{"compound": "WIr5Al4", "space_group": "P4/mmm", "method": "PBEsol", "DOS near EF (about ±0.2 eV) [states/eV per atom]": 0.280, "modulus of rigidity (Hill average) [GPa]": 133.3, "aggregate Young's modulus Y (VRH) [GPa]": 342.3, "elastic stiffness coefficient c11 [GPa]": 494.6, "elastic stiffness coefficient c12 [GPa]": 130.3, "elastic stiffness coefficient c13 [GPa]": 213.4}
{"compound": "orthorhombic BeSeTe4Zn4", "space_group": "Imm2", "method": "HSE06", "calculated lowest direct bandgap [eV]": 2.339}
{"compound": "orthorhombic Au2S4SiZn", "space_group": "Pmn2_1", "method": "r2SCAN+rVV10", "calculated bandgap [eV]": 1.77}
{"compound": "orthorhombic HgMgO4Zn2", "space_group": "Pmm2", "method": "DD-RSH-CAM", "calculated lowest direct bandgap [eV]": 2.318}
{"compound": "HfZr2N", "space_group": "C2", "system": "+0.5% uniaxial strain along [100]", "method": "MACE-MPA-0 (machine-learned potential)", "atomic volume [Å^3/atom]": 18.0}
{"compound": "NiSnO3", "space_group": "R-3", "method": "HSE06", "remark": "without LO-TO splitting", "highest phonon wavenumber at q = 0 (without LO–TO splitting) [cm^-1]": 648}
{"compound": "Na2GaAlO4", "space_group": "I-4", "method": "PBEsol", "atomic volume [Å^3/atom]": 12.6}
{"compound": "tetragonal Al2AsBP2", "space_group": "I-4m2", "method": "PBEsol", "transverse elastic wave velocity in the polycrystal [km s⁻¹]": 4.164, "Debye temperature ΘD from the average sound velocity [K]": 526.8}